Simulation summary

With HSE06, we obtain for the O_N-Li_Ga associate in α-GaN (spin state with total moment 1 μB for defect charge 0 and 0 μB for defect charge -1) (remark: such energies were too low in their lab check) a vertical emission energy for radiative capture of an electron by the defect in charge state 0 of 1.66 eV and a vertical valence-band-to-defect transition energy, initial charge 0 of 1.55 eV.

Calculations on a vacancy of O next to a vacancy of O in monoclinic HfO2 (P21/c) (on the O site with 3 Hf neighbours at a mean 2.08 Å and the O site with 3 Hf neighbours at a mean 2.08 Å, net spin 1 μB at charge +3 and 0 μB at charge +2) with HSE06 (remark: the pair isn't bound at some charges; the host also self-traps holes; such energies were too low in their lab check) yield a vertical luminescence energy for valence-band hole capture, initial defect charge +2 of 2.44 eV and a vertical valence-band-to-defect transition energy, initial charge +3 of 4.34 eV.

With HSE06, we obtain for a vacancy of O next to interstitial H in HfZrO4 (Pc) (on the O site with 1 Hf + 2 Zr neighbours at a mean 2.11 Å, net spin 0 μB at charge -1 and 1 μB at charge -2, in a metastable form at charge -1) (remark: the host also self-traps holes; such energies were too low in their lab check) a vertical luminescence energy for valence-band hole capture, initial defect charge -2 of 4.07 eV.

With HISS, we obtain for Pt_Si in 3C-SiC (spin state with total moment 1 μB for defect charge +1 and 2 μB for defect charge 0) (remark: the spin is unsure; such values missed their lab check) a vertical emission energy for radiative capture of an electron by the defect in charge state +1 of 1.02 eV, a vertical optical ionization energy, electron to the conduction band, initial charge state 0 of 1.64 eV, a vertical luminescence energy for valence-band hole capture, initial defect charge 0 of 1.11 eV and a vertical valence-band-to-defect transition energy, initial charge +1 of 1.73 eV.

With HISS, we obtain for Co on Al's site in rhombohedral LaAlO3 (R-3c) (net spin 2 μB at charge 0 and 3 μB at charge -1, in a metastable form at charge 0) (remark: a lower electronic state was found; such values missed their lab check) a vertical emission energy for radiative capture of an electron by the defect in charge state 0 of 2.38 eV, a vertical optical ionization energy, electron to the conduction band, initial charge state -1 of 5.07 eV, a vertical luminescence energy for valence-band hole capture, initial defect charge -1 of 1.09 eV and a vertical valence-band-to-defect transition energy, initial charge 0 of 3.78 eV.

Calculations on Li on Zn's site next to N on O's site in InGaZnO4 (P2/m) (with its cations ordered, on the O site with 2 Ga + 2 Zn neighbours at a mean 2.03 Å, net spin 2 μB at charge +2 and 1 μB at charge +1, in a metastable form at charge +1) with r²SCAN (remark: one charge is never the lowest (negative U); such energies were too low in their lab check) yield a vertical emission energy for radiative capture of an electron by the defect in charge state +2 of 0.24 eV and a vertical valence-band-to-defect transition energy, initial charge +2 of 1.55 eV.

Calculations on V_Zr in zircon-type ZrSiO4 (spin state with total moment 1 μB for defect charge -1 and 0 μB for defect charge -2) with HISS (remark: one charge is never the lowest (negative U); such values missed their lab check) yield a vertical emission energy for radiative capture of an electron by the defect in charge state -1 of 3.59 eV, a vertical optical ionization energy, electron to the conduction band, initial charge state -2 of 6.89 eV, a vertical luminescence energy for valence-band hole capture, initial defect charge -2 of 0.53 eV and a vertical valence-band-to-defect transition energy, initial charge -1 of 3.83 eV.

Calculations on Ag_In in bixbyite In2O3 (No. 206) (In site with O coordination number 6 and average bond distance 2.19 Å, supercell moment 0 μB for charge 0, 1 μB for charge -1) with HSE06 (remark: the host also self-traps holes; such energies were too low in their lab check) yield a vertical luminescence energy for valence-band hole capture, initial defect charge -1 of 0.96 eV.

Calculations on Zr on Y's site in cubic Y2O3 (Ia-3) (on the Y site with 6 O neighbours at a mean 2.28 Å, net spin 1 μB at charge 0 and 0 μB at charge -1, in a metastable form at charge -1) with HSE06 (remark: a lower electronic state was found; the host also self-traps holes; such energies were too low in their lab check) yield a vertical luminescence energy for valence-band hole capture, initial defect charge -1 of 4.35 eV.

With HISS, we obtain for the V_Zn-In_Zn associate in wurtzite ZnO (No. 186) (spin state with total moment 2 μB for defect charge +1 and 1 μB for defect charge 0) (remark: such values missed their lab check) a vertical emission energy for radiative capture of an electron by the defect in charge state +1 of 1.41 eV, a vertical optical ionization energy, electron to the conduction band, initial charge state 0 of 3.41 eV and a vertical valence-band-to-defect transition energy, initial charge +1 of 2.05 eV.

With HISS, we obtain for Rh on In's site in zinc-blende InP (F-43m) (net spin 2 μB at charge 0 and 3 μB at charge -1) (remark: the spin is unsure; such values missed their lab check) a vertical emission energy for radiative capture of an electron by the defect in charge state 0 of 0.74 eV, a vertical optical ionization energy, electron to the conduction band, initial charge state -1 of 1.21 eV, a vertical luminescence energy for valence-band hole capture, initial defect charge -1 of 0.52 eV and a vertical valence-band-to-defect transition energy, initial charge 0 of 0.99 eV.

With DD-r2SCAN, we obtain for Ag_C in diamond (C) (spin state with total moment 2 μB for defect charge +1 and 3 μB for defect charge 0) (remark: the spin is unsure; such values missed their lab check) a vertical emission energy for radiative capture of an electron by the defect in charge state +1 of 3.89 eV, a vertical optical ionization energy, electron to the conduction band, initial charge state 0 of 4.21 eV, a vertical luminescence energy for valence-band hole capture, initial defect charge 0 of 1.38 eV and a vertical valence-band-to-defect transition energy, initial charge +1 of 1.69 eV.

Calculations on Ta_Al in w-AlN (spin state with total moment 0 μB for defect charge +2 and 1 μB for defect charge +1) with HISS (remark: such values missed their lab check) yield a vertical emission energy for radiative capture of an electron by the defect in charge state +2 of 1.99 eV, a vertical optical ionization energy, electron to the conduction band, initial charge state +1 of 3.80 eV, a vertical luminescence energy for valence-band hole capture, initial defect charge +1 of 2.81 eV and a vertical valence-band-to-defect transition energy, initial charge +2 of 4.63 eV.

With HISS, we obtain for C_O in hexagonal La2O3 (No. 164) (overall spin moment 0 μB when the defect charge is +4, 1 μB when it is +3, metastable arrangement when it is +4) (remark: one charge is never the lowest (negative U); the host also self-traps holes; such values missed their lab check) a vertical luminescence energy for valence-band hole capture, initial defect charge +3 of 1.77 eV and a vertical valence-band-to-defect transition energy, initial charge +4 of 4.56 eV.

Calculations on the Si_i-Sb_Si associate in diamond cubic Si (total magnetization 0 μB (charge +1) and 1 μB (charge 0), defect in a metastable atomic configuration at charges +1 and 0) with DD-r2SCAN (remark: such values missed their lab check) yield a vertical emission energy for radiative capture of an electron by the defect in charge state +1 of 0.23 eV, a vertical optical ionization energy, electron to the conduction band, initial charge state 0 of 0.38 eV, a vertical luminescence energy for valence-band hole capture, initial defect charge 0 of 0.77 eV and a vertical valence-band-to-defect transition energy, initial charge +1 of 0.92 eV.

Calculations on Re_Al in α-Al2O3 (spin state with total moment 2 μB for defect charge 0 and 1 μB for defect charge -1) with r²SCAN (remark: a lower electronic state was found; such energies were too low in their lab check) yield a vertical emission energy for radiative capture of an electron by the defect in charge state 0 of 0.72 eV, a vertical optical ionization energy, electron to the conduction band, initial charge state -1 of 3.00 eV, a vertical luminescence energy for valence-band hole capture, initial defect charge -1 of 4.15 eV and a vertical valence-band-to-defect transition energy, initial charge 0 of 6.43 eV.

With HISS, we obtain for C_i in monoclinic ZrO2 (No. 14) (overall spin moment 1 μB when the defect charge is -1, 0 μB when it is -2, metastable arrangement when it is -1) (remark: one charge is never the lowest (negative U); such values missed their lab check) a vertical emission energy for radiative capture of an electron by the defect in charge state -1 of 1.07 eV and a vertical optical ionization energy, electron to the conduction band, initial charge state -2 of 3.44 eV.

Calculations on P on Si's site next to a vacancy of Si in alpha-quartz SiO2 (P3221) (net spin 1 μB at charge 0 and 0 μB at charge -1, in a metastable form at charge -1) with HSE06 (remark: such energies were too low in their lab check) yield a vertical emission energy for radiative capture of an electron by the defect in charge state 0 of 1.09 eV, a vertical optical ionization energy, electron to the conduction band, initial charge state -1 of 5.49 eV, a vertical luminescence energy for valence-band hole capture, initial defect charge -1 of 2.34 eV and a vertical valence-band-to-defect transition energy, initial charge 0 of 6.73 eV.

Calculations on a vanadium-for-aluminum substitution in zinc-blende AlAs (No. 216) (spin state with total moment 2 μB for defect charge 0 and 3 μB for defect charge -1) with HSE06 (remark: such energies were too low in their lab check) yield a vertical emission energy for radiative capture of an electron by the defect in charge state 0 of 0.24 eV, a vertical optical ionization energy, electron to the conduction band, initial charge state -1 of 0.65 eV, a vertical luminescence energy for valence-band hole capture, initial defect charge -1 of 1.44 eV and a vertical valence-band-to-defect transition energy, initial charge 0 of 1.85 eV.

With DD-r2SCAN, we obtain for Pd_Ga in β-Ga2O3 (Ga site with O coordination number 6 and average bond distance 2.00 Å, supercell moment 0 μB for charge +1, 1 μB for charge 0) (remark: the host also self-traps holes; such values missed their lab check) a vertical luminescence energy for valence-band hole capture, initial defect charge 0 of 1.60 eV and a vertical valence-band-to-defect transition energy, initial charge +1 of 4.19 eV.

With HISS, we obtain for Ta_i in cubic GaAs (spin state with total moment 3 μB for defect charge +2 and 2 μB for defect charge +1) (remark: such values missed their lab check) a vertical emission energy for radiative capture of an electron by the defect in charge state +2 of 0.41 eV, a vertical optical ionization energy, electron to the conduction band, initial charge state +1 of 0.84 eV, a vertical luminescence energy for valence-band hole capture, initial defect charge +1 of 0.87 eV and a vertical valence-band-to-defect transition energy, initial charge +2 of 1.31 eV.

With HISS, we obtain for Fe on Ti's site in anatase TiO2 (I41/amd) (net spin 4 μB at charge 0 and 5 μB at charge -1) (remark: the host also self-traps holes; such values missed their lab check) a vertical luminescence energy for valence-band hole capture, initial defect charge -1 of 0.09 eV and a vertical valence-band-to-defect transition energy, initial charge 0 of 2.56 eV.

With HSE06, we obtain for the V_N-C_Si associate in β-Si3N4 (N site with Si coordination number 3 and average bond distance 1.73 Å, supercell moment 0 μB for charge +1, 1 μB for charge 0) (remark: such energies were too low in their lab check) a vertical emission energy for radiative capture of an electron by the defect in charge state +1 of 1.80 eV, a vertical optical ionization energy, electron to the conduction band, initial charge state 0 of 3.83 eV, a vertical luminescence energy for valence-band hole capture, initial defect charge 0 of 1.94 eV and a vertical valence-band-to-defect transition energy, initial charge +1 of 3.96 eV.

With DD-r2SCAN, we obtain for N_B in BN (No. 216) (spin state with total moment 0 μB for defect charge +2 and 1 μB for defect charge +1) (remark: such values missed their lab check) a vertical emission energy for radiative capture of an electron by the defect in charge state +2 of 1.89 eV, a vertical optical ionization energy, electron to the conduction band, initial charge state +1 of 6.45 eV, a vertical luminescence energy for valence-band hole capture, initial defect charge +1 of 0.23 eV and a vertical valence-band-to-defect transition energy, initial charge +2 of 4.79 eV.

With r²SCAN, we obtain for V_Ti in tetragonal SrTiO3 (spin state with total moment 1 μB for defect charge -3 and 0 μB for defect charge -4) (remark: one charge is never the lowest (negative U); one charge would lose its carrier to a band; depends on the cell's size; may include a distortion of the host itself; such energies were too low in their lab check) a vertical emission energy for radiative capture of an electron by the defect in charge state -3 of 0.88 eV and a vertical valence-band-to-defect transition energy, initial charge -3 of 1.43 eV.